Ca6AgIn2 (space group P42/mnm), (3 0 1) surface plane
functional: DFT-r2SCAN
work function Φ: 3.1 eV

ZrNiGe (space group Pnma)
functional: DFT-r2SCAN
modulus of elasticity in shear: 90 GPa
modulus of elasticity in tension: 229 GPa

WSi2 (space group Fddd)
functional: Boltzmann transport with scattering in proportion to the density of states (r2SCAN's bands fitted to HSE06's, with spin-orbit coupling)
thermopower of the undoped material at 600 K with DOS-proportional scattering: 13 uV/K
thermoelectric power for 10²⁰ electrons/cm³ at 600 K assuming a relaxation time inversely proportional to the density of states: -3 uV/K
thermoelectric power for 10²⁰ holes/cm³ at 600 K in the DOS scattering model: 22 uV/K

AlB2-type calcium diboride
functional: linear response in r2SCAN
electron-phonon coupling strength: 1.15

TiRu4Si3 (space group I41/amd), (103) surface
functional: DFT-r2SCAN
surface energy σ: 2.2 J/m^2

GaAl4P5 (space group Imm2)
functional: DFT-HSE06
mean atomic volume: 21 A^3/atom

RaAg (space group Cmcm)
functional: r2SCAN with the coupling to phonons
Sommerfeld constant γ from r2SCAN: 4.06 mJ/(mol K²)

PbSnTe2 (space group R-3m)
functional: r2SCAN+rVV10
bulk modulus B_0: 46 GPa